| Compound | Symmetry | Case | Theory | Work function [eV] |
|---|---|---|---|---|
| BaAuBiSe₃ | P2₁/m | (100) surface, film 8.4 angstroms in thickness | DFT (PBEsol) | 4.49 |